Simulation summary

Calculations on a surface In atom (bonded to 3 As, and to I of the adsorbate; 0.3 Å below the adsorbate-free surface's top heavy atom) beside reacted SiH2I2 (split into H2ISi (on As) and I (on In)) on pristine In0.5Ga0.5As(110) (coverage = 0.69/nm2) with r²SCAN ΔSCF on r²SCAN+rVV10 geometries (remark: its lab check passed, but had no case like this; the alloy is an ordered stand-in; other products may be lower) yield an In 3d5/2 binding energy shift relative to the substrate peak of 0.22 eV, an initial-state component of the In 3d5/2 binding energy shift with respect to the substrate line of 0.02 eV and an In 3d5/2 final-state shift vs. the substrate line of 0.20 eV.